First-principles data

With r²SCAN+rVV10, we obtain for the In cluster of 4 atoms on β-Si₃N₄(101̄0) carrying 4.5 NH₂/nm² and 4.5 NH/nm² (lowest form found, unreacted with the surface) (remark: this method missed its lab check) a binding energy per atom relative to isolated adatoms (positive = bound) of 0.91 eV, an E_b = (E_slab + n E_atom − E_cluster/slab)/n of 1.79 eV and a fragmentation energy, N → 2 + 2 atoms, both fragments adsorbed of 2.01 eV.

With r²SCAN ΔSCF, we obtain for an O atom (neighbours Ga at 1.91 Å (which has 5 O), Zn at 2.12 Å (4 O), In at 2.12 Å (5 O), In at 2.37 Å (6 O); 2.41 Å from the defect) at an O vacancy (charge +2; the missing O was bonded to 2 Ga and 1 Zn; nearest metals Ga at 1.9 Å, Zn at 2.1 Å, Ga at 2.6 Å, Ga at 3.4 Å and Ga at 3.4 Å) in amorphous In-Ga-Zn oxide (In:Ga:Zn = 1:4:1) (remark: not checked against measurements; a learned potential made the glass; includes a lasting rearrangement of the glass; without the cell's charged background, about 0.2 eV higher per unit of positive charge) an O 1s XPS binding energy shift vs. the mean over O atoms in the defect-free film of -0.11 eV.

Calculations on cleavage on the (001) plane of RuO2 [P42/mnm] (rutile-type structure, cut between atomic planes 1.55 Å apart, with Ru and O outermost on both sides) with PBEsol on rescaled r²SCAN geometries (remark: not checked against measurements; alternating moments, which are left out, would lower it) yield an unrelaxed work of separation (both surfaces combined) of 5.14 J/m2 and a σ_max of the rigid traction–separation curve (estimated at the r²SCAN peak position) of 47.7 GPa.

Calculations on polar orthorhombic (Pca21) ZrO2 with Ge on 3.12% of the cation sites and Ce on 3.12% of the cation sites (stress-free, one quasi-random Zr30GeCeO64 cell, single domain, axis 1 the long one and 3 along the polarization as counted from fluorite) with DFT-LDA (remark: not checked against measurements) yield a piezoelectric charge constant d33 of -3.7 pm/V, a piezoelectric charge constant d31 of -0.9 pm/V, a piezoelectric charge constant d32 of -3.0 pm/V, a piezoelectric charge constant d15 of -1.8 pm/V, a piezoelectric charge constant d24 of 10.5 pm/V and a d33,f piezo coefficient of a clamped thin film (c-axis direction) of -5.11 pm/V.

With PBEsol ΔSCF on r²SCAN+rVV10 geometries, we obtain for an O atom (bonded to C and Ge, and to Cu of the surface; O-C 1.42 Å, O-Ge 2.03 Å, O-surface Cu 1.99 Å; one of 2 alike) of intact adsorbed Ge(OMe)4 on adsorbate-free Cu (111) facet (coverage 1.14 per nm²) (remark: its lab check passed, but had no case like this; at best metastable, as a reacted form is lower) an O 1s binding energy (referenced to the Fermi level, calibrated to one measured line) of 530.51 eV.

With harmonic transition-state theory on r²SCAN+rVV10//rev-vdW-DF2, we obtain for the reaction NH2* → NH* + H* on Rh(211) precovered with 9.4 NH per nm² (1.07 nm² cell) (remark: the same calculation in rev-vdW-DF2 missed its lab check on clean surfaces' barriers; the slab's lower magnetic state isn't used) a lg(k_fwd/s⁻¹) at 200 °C of -5.3, a lg(k_fwd/s⁻¹) at 300 °C of -2.1, a lg(k_fwd/s⁻¹) at 400 °C of 0.2 and a log10 of the backward rate constant in site⁻¹ s⁻¹ at 300 °C and unit coverages of 3.9.

With optB88-vdW on rev-vdW-DF2 geometries, we obtain for an ordered monolayer of the amine C18H39N (R-NH2 → RNH2*, R = octadecyl) on bare tetragonal SrTiO3(001), SrO-ended (4.95 molecules per nm², 3 per cell) (remark: not checked against measurements) a ΔE_rxn per molecule (vs uncoated surface + gas, negative if favourable) of -2.89 eV.

With ωB97M-V//ωB97X-D3(BJ), we obtain for the reactant complex of the gas-phase abstraction Ti(N(CH3)2)2Cl2 + CH3 → Ti(N(CH3)2)2Cl + CH3Cl (doublet) (remark: not checked against measurements) a H − H(separated reactants) at 298 K of -5.2 kJ mol⁻¹.

Calculations on ZrO₂:La (Pca2₁, 6.25% cation-site substitution, 1.56% of O sites vacant for charge balance) (clamped to the polar phase's (111) plane at +3% biaxial strain, in its own lowest orientation, one quasi-random Zr30La2O63 cell) with r²SCAN+rVV10 (remark: not checked against measurements) yield a calculated band gap (counting any defect levels) of 4.09 eV.

Calculations on the ligand transfer F* + Hacac → acac* + HF, which hands acac to a top Ga atom (originally bonded to 5 F) on a-GaF₃ (1.39 nm² cell) with RPBE//r²SCAN+rVV10 (remark: r2SCAN+rVV10 missed its lab check on barriers; a lower path may exist; one site of one small amorphous model) yield an activation barrier from an intermediate of 0.74 eV, a transition-state energy vs. reactants at infinite separation of 0.41 eV and a reverse activation energy from an intermediate of 0.29 eV.

With HSE06 ΔSCF, we obtain for a C atom (bonded to 1 O at 1.43 Å and 3 Si at 1.91 to 1.95 Å; 3.1 Å from the defect's centre; 0.8 Å into the 4H-SiC from the interface at the C face (000-1) of 4H-SiC) at interstitial H (charge +1; 0.1 Å into the amorphous SiO2 from the interface at the C face (000-1) of 4H-SiC) in a stack of nitrided SiO₂ on the 4H-SiC{0001} faces (remark: atoms' shifts narrowly missed their lab check; one small model of the interface) an E_B(C 1s, with defect) − E_B(C 1s, same atom without defect) of 0.59 eV.

With DFT (PBEsol), we obtain for Co [P63/mmc] (in tension along [10-10], other stresses relaxed) (remark: past the first instability in PBEsol) a lateral strain ε_lat parallel to [1̄21̄0] at 27.5% axial extension of -3.4 % and a lateral strain ε_lat parallel to [1̄21̄0] at 30% axial extension of -3.2 %.

Calculations on the aqueous-phase reaction Si(C₆H₅)(OH)₂-OSiH₃ + H₃PO₄ breaking the Si-O bond (cluster model of a low-k film or silane monolayer) (3 further explicit waters, etchant at 1 mol/L, associative path) with PBE0-D3(BJ)/SMD//B3LYP-D4 (remark: this method missed its lab check; the change with temperature is unreliable) yield a log10 of the reaction rate per bond in 1/s from the Eyring equation at 80 °C with 1 M etchant of 1.3 and a log10 of the reaction rate per bond in 1/s from the Eyring equation at 160 °C with 1 M etchant of 1.6.

Calculations on a Zn atom (bonded to 4 O; 3.98 Å from the defect) at interstitial H (charge +1; as a hydroxyl; nearest metals Zn at 2.4 Å, Zn at 2.5 Å, Zn at 2.6 Å, Zn at 3.2 Å and Zn at 3.2 Å) in a-Ga-Zn-O (cation ratio Ga:Zn = 1:2) with DFT (r2SCAN) (remark: not checked against measurements; a learned potential made the glass; without the cell's charged background, about 0.2 eV higher per unit of positive charge; with the core hole its sign may differ) yield an initial-state Zn 1s core-level binding energy shift relative to the Zn average in the defect-free film of -0.31 eV and a Zn 1s BE shift (initial state only, same atom, defective minus pristine) of -0.12 eV.

With r²SCAN+rVV10//rev-vdW-DF2, we obtain for the reaction RuH2(PF3)4(g) + 1/2 [Al(N(CH3)2)3]2(g) → RuAl(s) + 3/2 HN(CH3)2(g) + 4 PF3(g) + 3/2 CH3NCH2(g) + H2(g) (remark: this method missed its lab check, putting depositions too far uphill) a free energy of reaction, ΔG_r, at 200 °C and a partial pressure of 1 bar for each gas of 0.12 eV.

Calculations on single Re atom on free-standing monolayer 1H-WSe₂ with one Se of the top layer substituted by O with rev-vdW-DF2 on r²SCAN+rVV10 geometries (remark: not checked against measurements; leaving the opening costs more; a lower state that displaces an atom of the sheet isn't counted) yield a permeation barrier across the sheet, referenced to the lowest-energy site of 1.50 eV.

With DFT (PBEsol), we obtain for the band of the skeletal bend at C bonded to three C and Hf (mixed with the skeletal bend at Hf bonded to six C and two O; skeletal bend at CH bonded to two C and Hf; the lower in wavenumber of 2 such; one mode per cell) at the reacting site after the step O-H* + Hf(MeCp)2Me(OMe) → O-Hf(MeCp)Me(OMe)* + MeCpH on alpha-cristobalite SiO₂ (101) surface carrying 4.9 × 10¹⁴ single silanols/cm² (1.6 nm² cell) (remark: such values missed their lab check in r2SCAN+rVV10; the product may have lower forms) a harm. freq. of 321 cm-1.

With rev-vdW-DF2//r²SCAN+rVV10, we obtain for the removal of one surface atom as SiI(g) on initially bare 4H-SiC(11-20), after adsorbing 7.5 I per nm² (1.07 nm² cell) (remark: not checked against measurements; an upper bound) a removal energy at the easiest site found, with any ligands taken from the surface of 7.38 eV.

Calculations on gaseous RuCpEt(CO)2 (name: dicarbonyl(cyclopentadienyl)(ethyl)ruthenium) with G0W0@ωB97X-D3(BJ)//ωB97X-D3(BJ) (remark: not checked against measurements) yield an IE of occupied level 1, numbered from the top with degenerate levels merged of 8.2 eV, an IE of occupied level 2, numbered from the top with degenerate levels merged of 8.3 eV, an IE of occupied level 3, numbered from the top with degenerate levels merged of 8.9 eV, an IE of occupied level 4, numbered from the top with degenerate levels merged of 9.5 eV, an IE of occupied level 5, numbered from the top with degenerate levels merged of 10.0 eV and an IE of occupied level 6, numbered from the top with degenerate levels merged of 10.6 eV.

Calculations on [MoO₄]²⁻(aq) + C₇H₆O₃(aq) ⇌ [MoO₃(C₇H₄O₃)(H₂O)]²⁻(aq) (ligand, in any protonation state: salicylate) with r²SCAN-D4/SMD//B3LYP-D4 with 12 explicit outer waters (remark: not checked against measurements, and ωB97M-V/SMD's mean absolute error on binding constants is 2.5 log units) yield a log10(K_eq) at T = 25 °C of 2.0.

Calculations on aqueous F⁻ cleavage of the B-N bond of the B(NH₂)₂-NHB(NH₂)₂ cluster, a model of boron nitride (3 further explicit waters, etchant at 1 mol/L, associative path) with ωB97M-V/SMD//B3LYP-D4 (remark: this method missed its lab check) yield an electronic energy ΔE of the product complex referenced to the free reactants of -28.4 kJ mol⁻¹.

Calculations on a pair made of a substitutional germanium impurity at the gallium site and a substitutional manganese impurity at the gallium site (Ge_Ga–Mn_Ga) in wurtzite gallium nitride [No. 186] (in its lowest form at each charge) with DD-r²SCAN (remark: the pair may not be bound; not checked against measurements) yield a charge-state transition level (+/2+) referenced to the VBM of 0.64 eV, a pressure derivative of the (+2/+1) level position above the valence-band maximum of 5 meV/GPa and a d[E_C − ε(+2/+1)]/dP of 32 meV/GPa.

Calculations on tin diffusion by exchange with a vacancy in trimolybdenum silicide (Mo₃Si) [No. 223] (on Mo's site, paired with a vacancy of Mo) with DFT (r2SCAN) yield a net atomic charge of Sn from Bader analysis, lowest-energy state of 0.24 e, a magnetic moment of Sn in the lowest-energy state of 0 μB, a ground-state relaxation volume of -0.5 Å3, a shortest Sn–Si interatomic distance in the most stable configuration of 2.71 angstrom and a shortest Sn–Mo interatomic distance in the most stable configuration of 2.82 angstrom.

Calculations on a Zn atom (neighbours O at 1.94, 1.99, 2.01, 2.04 and 2.41 Å; nearest metal Ga at 2.77 Å; 3.93 Å from the defect) at interstitial H (charge +1; as a hydroxyl; nearest metals Ga at 2.5 Å, Ga at 2.6 Å, Ga at 2.6 Å, Ga at 2.7 Å and Ga at 3.3 Å) in a-Ga-Zn-O (cation ratio Ga:Zn = 5:1) with LAK on r²SCAN geometries (remark: such values missed their lab check; a learned potential made the glass; includes a lasting rearrangement of the glass) yield a ⁶⁷Zn quadrupolar coupling constant C_Q of -14.6 MHz and a quadrupolar asymmetry of 0.87.

With rev-vdW-DF2, we obtain for the band of the symmetric C-H stretch of CH3 bonded to N (5 modes per cell) at the reacting site after the step HfCp(NMe2)3 → Hf(C5H5)(NMe2)2* + NMe2* on bare Si(100), with buckled dimers (p(2×2)) (1.2 nm² cell) (remark: the product may have lower forms) an intensity-weighted mean harmonic frequency of 2868 cm-1.

Calculations on the perovskite modification of NaTaO₃ ((110) film at -2% biaxial strain, space group Pnma, pseudocubic axes a ≤ b) with DFT-LDA (remark: the same calculation in PBEsol on the r2SCAN+rVV10 structure missed its lab check) yield an a-axis high-frequency permittivity ε_∞ of 5.31, a high-frequency dielectric constant along b of 5.31 and an optical-frequency dielectric constant for E ∥ c of 5.27.

With DFT (PBEsol), we obtain for anatase-phase TiO₂ in which 3 Ta and 1 Li replace Ti atoms in a cell of 16 formula units (lowest arrangement found, stress-free, space group Pmm2, the ideal anatase cell's axes a ≤ b) (remark: not checked against measurements; the cell is polar, so this may be a frozen ferroelectric's response; includes local shifts around the defects) an ionic polarisation (point-charge model, formal valences) of 2.5 μC cm⁻².

Calculations on Pb on Cd's site in zinc-blende CdTe [F-43m] (net spin 0 μB at charge +2 and 1 μB at charge +1) with HSE06 + one-dimensional multiphonon theory (remark: other routes probably dominate; such values missed their lab check badly, and real capture can be far faster) yield a σ_p(T = 300 K) for direct multiphonon capture of a hole at a defect of charge +1 of 6.5e-21 cm², a σ_p(T = 150 K) for direct multiphonon capture of a hole at a defect of charge +1 of 1e-21 cm², a σ_p(T = 450 K) for direct multiphonon capture of a hole at a defect of charge +1 of 1.2e-20 cm², a hole trapping coefficient at 300 K via direct multiphonon emission, trap charge state +1 prior to capture of 8.5e-14 cm³/s and a local Arrhenius activation energy of the cross-section for capturing a hole at charge +1, near 300 K of 0.05 eV.

Calculations on an O atom (bonded to 4 Zn; 2.73 Å from the defect) at an O vacancy (charge +2; the missing O was bonded to 1 Ga and 3 Zn; nearest metals Zn at 1.7 Å, Ga at 2.3 Å, Ga at 2.6 Å, Zn at 2.8 Å and Zn at 2.8 Å) in amorphous In-Ga-Zn-O (In:Ga:Zn = 1:3:6) with DFT (r2SCAN) (remark: not checked against measurements; a learned potential made the glass; includes a lasting rearrangement of the glass; without the cell's charged background, about 0.2 eV higher per unit of positive charge; with the core hole its sign may differ) yield an initial-state O 1s core-level binding energy shift relative to the O average in the defect-free film of -0.25 eV and an O 1s BE shift (initial state only, same atom, defective minus pristine) of -0.17 eV.

Calculations on a pair made of a substitutional nitrogen impurity at the oxygen site and a substitutional silicon impurity at the yttrium site (N_O–Si_Y) in cubic yttrium oxide (charge +4, C1 symmetry, local vibrational mode: the highest of 6) with HSE06 at r²SCAN's lattice (remark: its lab check passed, but had no case like this) yield a harm. freq. of 1021 cm-1.

Calculations on an N vacancy with added F near the interface of Si3N4 on Si(001) (0.3 Å into the amorphous Si3N4 from interface 1) with hybrid DFT (HSE06) (remark: one site in one model; the defect moves or rebonds away from this site; includes a wider rearrangement of the stack; its depth differs with its charge; this method missed its lab check) yield a trap energy E_T − E_V for the +1/0 transition, referenced to the Si valence band of 0.55 eV.

With DFT (PBEsol), we obtain for diffusion of the Ti self-interstitial along the (101) twin boundary in C54 TiSi2 (with a the shortest axis and c the longest) (remark: not checked against measurements) a segregation energy relative to the same defect in bulk TiSi₂ (negative = favourable) of 0.23 eV.